Simulation summary

bare W(110) slab, reaction MoO2Cl2 → MoOCl2* + O* at a full inhibitor layer of butanethiol (bound by BuSH → C4H9S* + ½ H2; 6.1 per nm²), less one molecule per cell,, 1.48 nm² surface unit cell / optB88-vdW//r²SCAN+rVV10 (remark: not checked against measurements; the reference layer relaxed to a lower form; the top may be a constrained point on the way into the layer) / E_TS relative to the separated reactants -0.80 eV / shift of the transition-state energy by the inhibitor, inhibited less uninhibited surface, each at its best site 3.49 eV
bare Ir(111) slab, full inhibitor layer of (dimethylamino)trimethylsilane (bound by SiMe3(NMe2) → SiC5H14N* + ½ H2), grafting density 1.9 molecules/nm², 1.59 nm² simulation cell / RPBE//r²SCAN+rVV10 (remark: r2SCAN+rVV10 missed its lab check on layers' densities and losses) / mean reaction energy, ΔE_rxn, per molecule 1.15 eV
amorphous HfO2 with 6.7 OH per nm², carrying the product of O-H* + Mo(NMe2)4 → O-Mo(NMe2)3* + HNMe2, reaction Mo(NMe2)3* + H2 → MoH(NMe2)2* + HNMe2, 1.19 nm² cell / r²SCAN+rVV10 (remark: not checked against measurements; one patch of a glass that a learned potential made; the precursor's own reaction is doubtful) / activation barrier from the adsorbed state 0.70 eV / E_TS relative to the separated reactants 0.58 eV / reaction energy from the separated reactants to the adsorbed products -0.22 eV / E(separated products) − E(separated reactants) 0.56 eV / byproduct desorption energy, E_des 0.78 eV
native oxide of tungsten, modeled as amorphous WO₃ with 4.1 OH per nm², H2O adsorbed on a full inhibitor layer of butylphosphonic acid (bound by BuPO3H2 + OH* → PC4H10O3* + H2O; 1.4 per nm²), 1.46 nm² surface unit cell / r²SCAN+rVV10 (remark: one patch of a glass that a learned potential made) / difference in cell dipole moment, after minus before adsorption (positive if its positive end points outward) -0.12 e Å / vibrational zero-point term in the adsorption energy 0.10 eV / harmonic-limit adsorption entropy at 250 °C, 1 bar -152 J/(mol K)
amorphous SiO₂ surface with 4.1 OH per nm², after Ru(cymene)(chd) adsorption via H transfer from O-H* to chd, giving O-Ru(cymene)(chd·H)*, reaction Ru(cymene)(chd·H)* + H2 → RuH(cymene)(chd·H)* + H* (with that H on an atom that held the fragment), 1.45 nm² supercell, gas pressure 10 Pa / transition-state theory on ωB97M-V//r²SCAN+rVV10 (remark: not checked against measurements; a by-product's leaving isn't counted; a lower path may exist; a product has no bond to the surface, and might desorb; one patch of a glass that a learned potential made; other bonds change too; the precursor's own reaction is doubtful; the product can fall back, so it assumes a further step that takes 1 s; the slab has a lower form) / log10 of the site-normalised net rate (s⁻¹) at 150 °C, parallel reactions not considered -10.1 / log10 of the site-normalised net rate (s⁻¹) at 250 °C, parallel reactions not considered -7.7 / log10 of the site-normalised net rate (s⁻¹) at 350 °C, parallel reactions not considered -6.5 / log10 of the site-normalised net rate (s⁻¹) at 450 °C, parallel reactions not considered -7.0
bare NiAl(110) slab, full inhibitor layer of butanethiol (bound by BuSH → C4H9S* + ½ H2), grafting density 6.5 molecules/nm², 0.92 nm² simulation cell / r²SCAN+rVV10 / mean interatomic distance of the S-Ni bonds to the surface 2.26 Å / mean interatomic distance of the S-Al bonds to the surface 2.51 Å / average Bader partial charge of the largest surface-bound fragment of a molecule -0.69 e / Δμ_z of the cell relative to the uninhibited surface, with z along the outward normal and positive meaning positive end outward 1.14 e Å
disordered RuO2 layer on Ru(0001), with 3.8 OH per nm² (a model of ruthenium's native oxide), dimethylbis(methylcyclopentadienyl)hafnium adsorbed, 1.57 nm² cell / optB88-vdW//r²SCAN+rVV10 (remark: not checked against measurements; its electronic state is in doubt; one patch of a glass that a learned potential made) / adsorption energy for molecular (undissociated) adsorption, negative if favorable -1.37 eV
bare Cu(100), tricarbonyl(trimethylenemethane)ruthenium adsorbed on a full inhibitor layer of butanethiol (bound by BuSH → C4H9S* + ½ H2; 5.9 per nm²), less one molecule per cell,, 1.01 nm² cell, gas at 10 Pa / transition-state theory on rev-vdW-DF2//r²SCAN+rVV10 (remark: not checked against measurements; the reference layer relaxed to a lower form; with estimated vibrations) / log10 of the equilibrium site occupancy (fraction of sites) by the intact molecule at 250 °C, neglecting reactions -11.4